First-principles data

- tetragonal SnScBa in P4/nmm, (100)-oriented surface, 7.4 Å film: hybrid DFT (HSE06) DOS within ~0.2 eV of EF 1.000 states/eV per atom
- TaCo4Al5 in P4/mmm, (110) surface, 4.0 Å film: DFT-PBEsol DOS within ~0.2 eV of EF 1.226 states/eV per atom